crystal & symmetry & case & functional & distance between the Ta-O neighbours that the load stretches most (at 0% shear strain) [Å] & distance between the Ta-O neighbours that the load stretches most (at 1.4% shear strain) [Å] & distance between the Ta-O neighbours that the load stretches most (at 3.5% shear strain) [Å] & distance between the Ta-O neighbours that the load stretches most (at 7% shear strain) [Å] & distance between the Ta-O neighbours that the load stretches most (at 10.5% shear strain) [Å] & distance between the Ta-O neighbours that the load stretches most (at 12.2% shear strain) [Å] \\
\hline
LiTaO₃ (lithium tantalate) & R3c & LiNbO₃-type phase, under pure shear stress on (0001) along [11̄00] & r²SCAN & 2.068 & 2.089 & 2.127 & 2.203 & 2.293 & 2.348 \\